First-principles data

Formula & Symmetry & Method & ρ$_{calc}$ [g/cc] & Formation energy with respect to competing phases [meV per atom] & E$_{coh}$ [eV per atom] & expt. \\
\hline
orange mercuric iodide & #137 & r2SCAN+rVV10 & 6.25 & 5 & 1.54 & HgI2 (α, tetragonal, P42/nmc): density = 6.4 g/cm³ \\